Calculated properties

compound  space group  case  theory  distance from the Be atom to its nearest neighbour, N (charge -2) [Å]  displacement of the Be atom from the lattice site (charge -2) [Å]
orthorhombic silicon carbodiimide nitride  Aea2, No. 41  Be-for-Si substitution  HSE06 hybrid DFT  1.69  0.02